Computed values

According to RPBE on rescaled rev-vdW-DF2 geometries, B in place of one Cu atom 3.5 Å below the Al-terminated θ-CuAl2(001) surface (remark: the same calculation in rev-vdW-DF2 missed its lab check on pure metals) has a ΔE_sub (B from BH3(g) − 3/2 H2(g), Cu to Cu(s)) of 0.69 eV.
At the r²SCAN level, an O atom (bonded to 1 In, 1 Ga and 2 Zn; 3.46 Å from the defect) at an O vacancy holding one H (charge -1; as H on metal; the missing O was bonded to 2 In, 1 Ga and 1 Zn; nearest metals In at 1.6 Å, In at 2.0 Å, Zn at 2.2 Å, Ga at 3.3 Å and Ga at 3.4 Å) in amorphous InGaZnO4 (remark: such values missed their lab check; a learned potential made the glass; metals trap two of the electrons, and in HSE06 such forms are almost never as stable as charge +1) shows a ¹⁷O quadrupolar coupling constant C_Q of -3.91 MHz and a quadrupolar asymmetry of 0.71.
According to HSE06 ΔSCF on r2SCAN+rVV10 geometries, a C atom (bonded to H, O and 2 C; one of 4 alike) of intact adsorbed Ti(OiPr)4 on Al2O3(0001) (α phase, clean surface) (adsorbed at a surface density of 0.73 × 10¹⁴ per cm²) (remark: its lab check passed, but had no case like this) has a C 1s core-level binding energy (CLBE, from the surface's pre-adsorption vacuum level, aligned to one measured peak) of 291.57 eV.
At the DD-r2SCAN level, a defect pair of an O interstitial defect and an O interstitial defect in 4H-silicon carbide (energetically preferred configuration in each charge state) (remark: not checked against measurements) shows a relaxation volume in charge state 0 of 16.2 Å^3, a dE_f/dε for biaxial strain in the (001) plane, tension positive, q = 0 of -381 meV/%, a strain derivative of the defect formation energy for uniaxial stress along [100] (tensile strain positive), charge state 0, minimum over defect orientations of -178 meV/% and a highest slope of formation energy vs. tensile strain among defect orientations, uniaxial stress along [100], charge 0 of -100 meV/%.
According to r2SCAN-D4//ωB97X-D3(BJ), the gas-phase dissociative ionization e⁻ + Rh(MeCp)(cod) → Rh(cod) + MeCp⁺ + 2 e⁻ (cod: 1,5-cyclooctadiene) (remark: not checked against measurements; a ground state's spin is unsure) has a thermodynamic threshold energy at 0 K of 11.68 eV.
At the PBE0-D3(BJ)//ωB97X-D3(BJ) level, the gas-phase ion-pair dissociation e⁻ + WCl4(NH2) → WCl3(NH2)⁺ + Cl⁻ + e⁻ (remark: not checked against measurements) shows a thermodynamic threshold energy at 0 K of 7.17 eV.
According to transition-state theory on optB88-vdW//r2SCAN+rVV10, H2 adsorbed on a full inhibitor layer of (dimethylamino)trimethylsilane (bound by SiMe3(NMe2) + H* → SiC3H9* + C2H7N; 0.7 per nm²) on methylated amorphous SiO2 (a model of SiOCH), with 2.8 Si-CH3 and 1.4 OH per nm² (1.45 nm² cell) (remark: r2SCAN+rVV10 missed its lab check on layers' densities and losses; one patch of a glass that a learned potential made; the slab may have a lower form) has a log10(k_des/s⁻¹) for molecular desorption at 150 °C of 11.7, a log10(k_des/s⁻¹) for molecular desorption at 250 °C of 11.7, a log10(k_des/s⁻¹) for molecular desorption at 350 °C of 11.6 and a log10(k_des/s⁻¹) for molecular desorption at 450 °C of 11.5.
At the ωB97M(2) with measured sublimation enthalpies and rev-vdW-DF2's formation energy of the solid level, the reaction 2 Co(iPr-dad)2(g) + 9 Al(N(CH3)2)3(g) → Co2Al9(s) + 14 CH3CHCH2(g) + 35 HCN(g) + 71/2 H2(g) + 9 CH4(g) (iPr-dad: 1,4-diisopropyl-1,4-diazabutadiene) (remark: the same calculation in ωB97M-V missed its lab check) shows a ΔH(298 K) of reaction of 56.70 eV.
At the transition-state theory on r2SCAN-D4//PBE0-D3(BJ) level, the gas-phase reaction Te(OMe)2 → TeH(OMe) + HCHO (remark: not checked against measurements) shows a decadic logarithm of k∞ in s⁻¹ at a temperature of 200 °C of -4.8, a decadic logarithm of k∞ in s⁻¹ at a temperature of 300 °C of -1.6 and a decadic logarithm of k∞ in s⁻¹ at a temperature of 400 °C of 0.6.
According to dielectric-dependent range-separated hybrid r2SCAN, the vanadium substitutional V_Hf in free-standing ML 1T-HfSe2 (remark: a shallow level, mostly set by the cell's size; depends on the cell's size; such values missed their lab check) has an ε(−1/0) − Ev of 0.54 eV, an Ec − ε(−1/0) of 1.51 eV and a Fermi-level position of the 0/-1 charge-state transition, with the vacuum level as zero of -5.95 eV.
At the r2SCAN+rVV10 level, wurtzite AlN with Mg on 12.5% of the cation sites and Zr on 12.5% of the cation sites, with the dopants confined to every second basal plane (stress-free, Al36Mg6Zr6N48 cell) shows a crystallographic density of 3.603 g/cc, an effective polar phonon frequency (⊥ c) of 612 cm-1 and an effective polar-mode frequency along the c-axis of 546 cm-1.
According to RPBE//rev-vdW-DF2, the reaction Rh(EtCp)(cod)* → Rh(cod)* + (EtCp)* on Rh(211) (cod: 1,5-cyclooctadiene) (remark: the barrier may be far too high, as the path may not begin at the reactant's lowest pose; the reactant is unbound in this method, so this means little) has a reaction barrier measured from the adsorbed reactant of 0.39 eV.
At the HSE06-D3(BJ)//r2SCAN+rVV10 level, the reaction Ge2H6(g) + Cl* → GeH3* + GeH3Cl(g) (exchange with a surface group; the two bonds swap partners) at a surface Si atom on chlorine-covered silicon (001) 2×1 surface (periodic surface cell, 2.36 nm²) (remark: not checked against measurements) shows a pre-reaction adsorption energy, negative when bound of -0.31 eV and a best-site reaction energy including product desorption, from separated reactants to separated products (best of the sites found) of 0.00 eV.
At the r²SCAN level, the self-adatom on the (311) surface of face-centered cubic iridium (bulk-terminated surface) (remark: not checked against measurements; uses lower magnetic states in which it wasn't relaxed) shows a Vineyard prefactor for hopping along [0-11] of 6.9 THz and an abs(ν‡), imaginary mode at the transition state, along [0-11] of 1.8 THz.
According to r2SCAN+rVV10, the reaction Al-N + H2 → Al-H + H-N of one molecule with one Al-N bond in amorphous AlN network (at one 1.9 Å bond picked as typical, with the attacked Al bonded to 4 N, and the leaving N to 4 Al at angles of 112°, 116° and 121° to the bond, in the product) (remark: a learned potential made the glass; other bonds change too; the attacked bond doesn't fully break) has a Bader charge on the attacked Al atom of 2.42 e, a leaving N Bader charge of -2.06 e, a Bader charge on the attacking H atom of the molecule of -0.80 e and a partial charge (Bader) on the transferred H of 0.38 e.
At the r2SCAN on r2SCAN+rVV10 geometries level, 2H-WS2 (space group P63/mmc) doped with 2.3×10²¹ cm⁻³ phosphorus occupying 6.25% of the sulfur sites (layered crystal in bulk form, neutral dopant superlattice, r2SCAN+rVV10 cell parameters of the undoped host, SOC excluded) (remark: not checked against measurements) shows a depth of EF below the valence-band edge for rigid undoped-host bands with the same hole count of 0.729 eV and a N(EF) of the undoped host with rigid bands at the same hole concentration of 9.6e+21 per eV per cm³.
At the HSE level, interstitial Au in monoclinic HfO2 (P21/c) (charge 0, spin 1/2, about C1 symmetry, nucleus: O with 3 Hf at 2.15 to 2.31 Å and 1 Au at 2.17 Å, 2.17 Å from the atom with the most spin) (remark: this charge is never the stable one) shows a p-orbital spin population in the atom's PAW sphere of 0.060 electrons.
At the r2SCAN+rVV10 level, the reaction MoO2Cl2 → MoO2Cl* + Cl* on bare Pt(111) (1.07 nm² cell) (remark: its electronic state is in doubt) shows a dTS(Mo–Cl) of the bond cleaved in the reaction of 3.73 Å, a lower bound on ν_imag of the transition state of 55 cm-1 and a zero-point correction to the activation energy measured from the separated reactants of -0.01 eV.
At the CCSD(T)//ωB97X-D3(BJ) level, gaseous SiF2I (name: difluoroiodosilyl radical) shows an IE_ad of 8.07 eV.
According to r2SCAN+rVV10 on rescaled rev-vdW-DF2 geometries, As substituting for one Cu atom in the first layer of the Cu(111) surface (remark: the same calculation in rev-vdW-DF2 missed its lab check on pure metals) has a ΔE_sub (As from AsH3(g) − 3/2 H2(g), Cu to Cu(s)) of -1.67 eV and an energy change on moving the impurity to this site from an equivalent site 4.1 Å below the surface of -1.31 eV.
According to TASK on r2SCAN geometries, rhombohedral InGaZnO4 (R3m) with Zr substituting for 11.1% of the Zn (1.4×10²¹ dopants per cm³) (crystalline, Ga and Zn in distinct layers, ordered neutral dopants, lattice constants fixed at pristine r2SCAN values, SOC neglected) (remark: not checked against measurements) has a Fermi energy measured from the bottom of the conduction band for rigid filling of the undoped host bands with as many electrons of 1.793 eV and a density of states at the Fermi energy for a rigid-band model of the pristine host with equal electron density of 3.1e+21 per eV per cm³.
According to CCSD(T)//ωB97X-D3(BJ), gas-phase dissociative attachment (e + HN3 → N + N2H⁻, anion made up of weakly associated fragments) (parent molecule: hydrazoic acid) (remark: not checked against measurements) has a thermodynamic threshold energy at 0 K of 3.10 eV.
At the PBE0-D3(BJ) level, gaseous Ti(OMe)4(PMe3) shows a d_min(Ti-O), central atom to ligand of 1.812 Å, a longest Ti-O bond length, centre to ligand of 1.838 Å, a coordination bond length Ti-P, central atom to ligand of 2.760 Å, an IAO atomic charge at the Ti center of 1.47 e and a QTAIM charge on the central Ti of 2.31 e.
At the r2SCAN+rVV10 level, Ir/1T-PtS2 monolayer with one upper-face S monovacancy (one Ir atom, no substrate) (relaxed adsorption geometry, approach from above) (remark: this method missed its lab check) shows a h above the central plane of the sheet of 1.40 Å.